Computed values

When Ga5PAs4 in I-4m2 is calculated with PET-MAD-S 1.6 (machine-learned potential), the bulk modulus K is 65 GPa.